Simulation summary

We ran RPBE on the (112) facet of LaIrGa2Ge in #107 and found that its RPBE dissociative adsorption energy of CH4 (adjacent fragments) is 0.10 eV.
We ran RPBE on the (111) facet of RhCu6Au in #225 and found that its RPBE dissociative adsorption energy of CH4 (adjacent fragments) is 0.62 eV.
When the (001) facet of GdMn2Ge2 in #139 is calculated with RPBE, the RPBE dissociative adsorption energy of CH4 (adjacent fragments) is 0.37 eV.
When the (201) facet of Ti2Pd2In in #127 is calculated with RPBE, the RPBE dissociative adsorption energy of CH4 (adjacent fragments) is 0.31 eV.
When the (112) facet of Pd4PtSnP in #123 is calculated with RPBE, the RPBE dissociative adsorption energy of CH4 (adjacent fragments) is 0.73 eV.
We ran RPBE on the (131) facet of IrCu4Zn in #65 and found that its RPBE dissociative adsorption energy of CH4 (adjacent fragments) is 0.23 eV.